DFT results

| Formula | Space group | System | Functional | Remark | Binding energy (positive if they attract) (F_O(-1) + v_Si(-2) → F_O–v_Si(-3)) [eV] |
|---|---|---|---|---|---|
| orthorhombic Si$_2$N$_2$O | Cmc2$_1$ | F-on-O substitution neighboring a missing Si atom | HSE06 | F_O–v_Si(-3) may not be converged; the host may rearrange around v_Si(-2); v_Si can rearrange into a lower defect | 5.04 |